Simulation summary

Formula; Case; Theory; Remark; Electronic reaction energy [eV]; Reaction free energy with each gas at 1 bar (200 °C) [eV]; Reaction free energy with each gas at 1 bar (300 °C) [eV]; Reaction free energy with each gas at 1 bar (400 °C) [eV]
the reaction Ir(MeCp)(cod)(g) + 9/2 CH3OH(g) → Ir(s) + 7 C2H4(g) + 9/2 HCHO(g); cod: 1,5-cyclooctadiene; rev-vdW-DF2; this method missed its lab check, putting depositions too far uphill; 6.93; 1.19; 0.17; -0.85
WF6(g) + 2 NH3(g) → W(s) + N2(g) + 6 HF(g); -; RPBE//rev-vdW-DF2; this method missed its lab check, putting depositions too far uphill; 4.09; 1.18; 0.63; 0.07
reaction Ru(dmpd)2(g) + 1/2 CH3OH(g) → Ru(s) + 2 Hdmpd(g) + 1/2 CO(g); Hdmpd: 2,4-dimethyl-1,3-pentadiene, dmpd: 2,4-dimethylpentadienyl; optB88-vdW//rev-vdW-DF2; this method missed its lab check, putting depositions too far uphill; -0.51; -1.73; -1.97; -2.22
the reaction 6 AlH3(N(CH3)3)(g) + PtF6(g) → Pt(s) + 6 AlF(g) + 6 N(CH3)3(g) + 9 H2(g); -; r²SCAN+rVV10//rev-vdW-DF2; this method missed its lab check, putting depositions too far uphill; -5.86; -15.36; -17.20; -19.04
the reaction Co(iPr-amd)2(g) → Co(s) + 3/2 HiPr-amd(g) + 1/2 CH3CH(CH3)NCCH2(g) + 1/2 CH3CN(g) + 1/4 C2H4(g); HiPr-amd: N,N'-diisopropylacetamidine, iPr-amd: N,N'-diisopropylacetamidinate; RPBE//rev-vdW-DF2; this method missed its lab check, putting depositions too far uphill; -0.33; -2.03; -2.36; -2.68